Within ωB97X-D3(BJ), gaseous GaO2 (name: gallium dioxide) is found to have a shortest center-to-ligand Ga-O distance of 1.640 Å, a max. central atom-ligand distance d(Ga-O) of 1.769 Å and an angle O-Ga-O of 180 degrees.
monoclinic Ga2O3 (C2/m, No. 12) (isostructural with β-Ga2O3, a > c > b, 104° between a and c, shear plane (100), shear direction [001], remaining stresses relaxed) was studied in DFT-r2SCAN, where its smallest gallium–oxygen separation at maximum stress between atoms that were neighbours at zero strain equals 1.84 Å and its d_max(Ga–O) at peak stress over pairs that are neighbors at zero strain equals 2.21 Å.